First-principles data

Within r2SCAN meta-GGA, a Nb-on-Hf substitution paired with a F-on-O substitution in monoclinic hafnia (P21/c) (lowest-energy structure taken separately for each charge) (remark: the pair may not be bound; its two charges lie on unlike sites or axes; not checked against measurements) is found to have a (+/2+) level relative to the valence band maximum of 2.80 eV, a pressure coefficient of ε(+2/+1) − EV of 13 meV/GPa and a pressure coefficient of the depth of the (+2/+1) charge transition level below the conduction band edge of -8 meV/GPa.
Within r2SCAN meta-GGA, a H interstitial paired with a Si-on-C antisite in 4H-silicon carbide (P63mc) (hexagonal C site, spin moment 1 μB in charge state 0 and 0 μB in charge state -1, metastable in charge state -1) (remark: one charge is never the lowest (negative U); this method missed its lab check) is found to have a (-/0) level relative to the valence band maximum of 1.43 eV and a (-/0) level's depth below the conduction band minimum of 1.18 eV.
Within r2SCAN meta-GGA, a Ti-on-Hf substitution in ordered Hf0.5Zr0.5O2 (Pc) (total spin moment of 2 μB in the +2 charge state and 1 μB in the +1 charge state) (remark: the same atoms are lower as another defect; one charge would lose its carrier to a band; the host itself traps this carrier about as well; this method missed its lab check) is found to have a (+/2+) level relative to the valence band maximum of -0.24 eV and a (+/2+) level's depth below the conduction band minimum of 4.70 eV.